La on the Zr site in monoclinic hafnium zirconium oxide (HfZrO$_4$) (space group Pc) (polar orthorhombic phase, Hf and Zr in alternate (001) planes, charge 0, spin 1/2, about C1 symmetry, nucleus: La with 8 O at 2.30 to 2.94 Å, part of the defect, 2.32 Å from the atom with the most spin) was studied in r2SCAN on HSE06 geometries (remark: a lower, rearranged state exists), where its N↑ − N↓ in the atom's Voronoi cell equals 0.033 electrons.
CH2 adsorbed on Ru(10-11) was studied in rev-vdW-DF2 (remark: this method missed its lab check), where its formation energy w.r.t. CH$_4$(g) + H$_2$(g) equals 0.20 eV.
Interstitial Pt in rutile SnO$_2$ was studied in DFT (r2SCAN), where its QTAIM charge of the Pt atom with the defect in the +4 charge state equals 1.48 e, its QTAIM charge of the Pt atom with the defect in the +3 charge state equals 1.11 e and its QTAIM charge of the Pt atom with the defect in the +2 charge state equals 0.73 e.
An Al atom (bonded to 2 O at 1.78 to 1.87 Å and 2 N at 1.79 to 1.85 Å; 1.7 Å from the defect's centre; 0.7 Å into the amorphous Al2O3 from the interface at the N face (000-1) of Al0.25Ga0.75N) at an O vacancy (charge 0; 1.1 Å into the amorphous Al2O3 from the interface at the N face (000-1) of Al0.25Ga0.75N) in a stack of Al$_2$O$_3$/Al$_{0.25}$Ga$_{0.75}$N(0001) interface was studied in HSE06 ΔSCF (remark: atoms' shifts narrowly missed their lab check; one small model of the interface; the glass has partly ordered; atoms move off their sites; the frozen core made Al's shifts 12% off in test molecules), where its Al 2p chemical shift relative to the same atom in the absence of the defect equals -0.89 eV.
the gas-phase reaction GeCl2(OMe2) → GeCl2 + Me2O was studied in CCSD(T)//PBE0-D3(BJ) (remark: not checked against measurements), where its bond-breaking enthalpy at 298 K equals 64.3 kJ/mol.
(Ga, Nb) co-doped BaTiO$_3$ perovskite (1 Ga and 1 Nb on Ti sites per 8 f.u.) (lowest arrangement found, stress-free, space group Cm, pseudocubic axes a ≤ b ≤ c) was studied in DFT (PBEsol) (remark: not checked against measurements; includes local shifts around the defects), where its mean polar displacement Δ_Ti along a equals 0.063 Å, its average Ti polar off-centering along b equals 0.063 Å and its average polar displacement of Ti along c equals 0.114 Å.
Within ωB97M-V//r2SCAN+rVV10, Ru(acac)3 adsorbed on amorphous Si3N4 with 4.3 NH2 and 4.3 NH per nm² (coverage 0.43 per nm², intact) (remark: not checked against measurements; one small patch, and a learned potential made the glass; the surface is metastable, as it has a lower form) is found to have an adsorption energy (negative if bound) of -1.30 eV.
Within PBEsol ΔSCF on r2SCAN+rVV10 geometries, a C atom (in a molecule with no bond to the surface; bonded to 2 H, C and S) of intact adsorbed EtSH on amorphous SiO$_2$ with a surface OH density of 4.1 nm⁻² (coverage 0.69 per nm²) (remark: not checked against measurements; one small patch, and a learned potential made the glass; the surface is metastable, as it has a lower form) is found to have a core-level C 1s binding-energy shift (relative to C bonded to 2 H, C and S in gaseous EtSH) of -0.53 eV.
Within DFT (PBEsol), the band of the Ge-B stretch of BH2 bonded to two Ge (mixed with the skeletal bend at Ge bonded to B, Ge and two Si; the lower in wavenumber of 2 such; one mode per cell) at the reacting site after the step BH3(g) + H* → BH2* + H2(g) (at a surface Ge atom next to Ge) on Si(001)-(2×1):H surface (2.4 nm² cell) (remark: the product may have lower forms) is found to have an average length of the stretching bonds of 2.163 Å.
An O atom (bonded to 1 Si at 1.69 Å and 2 Hf at 2.06 to 2.15 Å; 1.9 Å from the defect's centre; 0.2 Å into the monoclinic HfO2 from the interface) at an O vacancy (charge 0; 0.2 Å into the monoclinic HfO2 from the interface) in a stack of m-HfO$_2$(001) on a-SiO$_2$ was studied in r2SCAN ΔSCF on HSE06 geometries (remark: atoms' shifts narrowly missed their lab check; one small model of the interface), where its O 1s core-level shift relative to the mean binding energy inside the defect-free monoclinic HfO$_2$ equals 0.49 eV.
dissociative electron attachment to gas-phase TaO$_2$I yielding I⁻ and TaO$_2$ was studied in B2GP-PLYP-D3(BJ)//ωB97X-D3(BJ) (remark: not checked against measurements), where its thermochemical onset at 0 K equals 0.38 eV.
gaseous As(NCO)3 (name: tris(isocyanato)arsine) was studied in binary-encounter-Bethe (BEB) theory on Hartree-Fock orbitals with an ωB97M-V threshold (remark: not checked against measurements), where its maximum total EI cross section equals 14.2 Å² and its electron energy at the peak of the ionisation cross section equals 93 eV.